DFT results

| crystal | symmetry | case | functional | result |
|---|---|---|---|---|
| ordered RhCd₀.₅Hg₁.₅ | Cmmm, orthorhombic | uniaxially strained by +3% along [010] | r2SCAN | lattice constant a 4.197 Å; lattice constant b 13.27 Å; lattice constant c 3.912 Å; density 14.03 g/cm³; mean distance to the nearest neighbour 2.842 Å; shortest distance from Cd to its first shell of neighbours 2.869 Å |
| Hf₂PtS₅Se | P3m1, trigonal | uniaxially strained by +1% along [11̄00] | PET-MAD-S 1.6+D3(BJ) (machine-learned potential) | energy relative to the unstrained cell 0.889 meV/atom; uniaxial stress, positive in tension 1.355 GPa |
| RbLiPdF₆ | P312, trigonal | - | SevenNet-0 (machine-learned potential) | volume 17 Å³/atom |
| KMgPCl₆ | P312, trigonal | biaxial ε_∥ = +3.6%, (101̄0) plane | PBEsol0 | calculated smallest direct gap 4.894 eV |